Simulation summary

Crystal, Space group, Theory, Total magnetic moment per atom [Bohr magnetons per atom]
cubic perovskite KNbO3, -, r2SCAN, 0.0
orthorhombic In(NO2)Cl2, "Cmcm, #63", rev-vdW-DF2, 0.0
monoclinic CaCH, "C2/m, #12", r²SCAN+rVV10, 0.0
Zn4SbBr5, Pmm2, r²SCAN+rVV10, 0.0
TlAcTe2, I41/amd, r²SCAN+rVV10, 0.0
triclinic SrTh(PO4)2, "P-1, #2", r2SCAN, 0.0
orthorhombic BaBeBP2, "Pmc21, #26", r2SCAN, 0.0
monoclinic LiMgAlSe3, "Cm, #8", HSE06, 0.0